DFT results

| formula | system | theory | transition-state interatomic distance of the Si–O bond made in the reaction [Å] | transition-state interatomic distance of the H–O bond made in the reaction [Å] | d(Si–H) at the TS (bond cleaved) [Å] | lower bound on the imaginary frequency of the transition state [cm-1] |
|---|---|---|---|---|---|---|
| α-cristobalite SiO2(101) terminated by 4.9 non-geminal single silanol groups per nm² | reaction O-SiH2Me* + O3 → O-SiHMe(OOOH)* (oxidant's insertion; following O-H* + SiH3Me → O-SiH2Me* + H2; the grafted Si is bonded to one O of the surface), 1.63 nm² supercell | r2SCAN+rVV10 | 3.76 | 1.46 | 1.61 | 297 |